DFT results

Mo self-diffusion along the coincidence interface of Mo(110) with Ta-terminated WC-type TaN(0001), near-coincidence 15:14 cell, rotated through 0.4°, TaN layer under 1.4% and -0.7% in-plane strain
functional: DFT-PBEsol
remark: the same calculation in r2SCAN missed its lab check; an idealized interface; metastable, as the host can rebuild around the defect
self-interstitial formation energy in Mo: 5.32 eV